Within r2SCAN+SOC, a Ta-for-Zr substitution (TaZr) in TiZr₂HfSi₈ in Amm2, #38 (site fraction 1/8) is found to have a density of electronic states g(E) within roughly 0.4 eV on either side of the Fermi level of 0.283 states/eV per atom.